First-principles data

With r²SCAN+rVV10, we obtain for Ag3PTe4 (Pmn21) a modulus of rigidity of 12.3 GPa, a Young's modulus of 33.5 GPa, a lateral contraction ratio ν of 0.36, a calculated density of 6.05 g/cc, a bulk modulus B of 41.0 GPa and a universal anisotropic index of 0.30.

Calculations on cubic Laves phase YbAl2 with r2SCAN (remark: metallic, and in good metals electrons carry most of the heat) yield a B/G ratio of 1.27, a v_l of 4.81 km/s, a transverse speed of sound of 2.98 km/s, a Debye sound velocity v_D of 3.29 km/s, a T_D of 361 K and an amorphous limit of the lattice thermal conductivity of 0.81 W/(m·K). When YbAl2 (phase not stated) is measured, the Debye temperature is 233 K (4.2 K, effective value for Yb site, 170Yb Mössbauer recoil-free fraction).

With r2SCAN, we obtain for Cs1 H4 K1 Zn1 (Cmcm) a Bader volume averaged over Cs sites of 41.3 Å³, a Bader volume averaged over K sites of 24.1 Å³, a Bader volume averaged over Zn sites of 17.7 Å³ and a Bader volume averaged over H sites of 15.0 Å³.

Calculations on pyroxene CaMnGe2O6 with r²SCAN+U shifted to the HSE06 gap yield an E_onset (direct absorption, α = 1/μm) of 3.80 eV, a calculated energy difference ΔE (absorption onset minus band gap) of 0.88 eV, an E_onset (direct absorption, α = 10/μm) of 5.50 eV, an optical absorption coefficient for vertical transitions at a wavelength of 589 nm of 0.00 per μm and an ideal solar cell efficiency for a 0.5 μm thick absorber with direct absorption only of 0.8 %.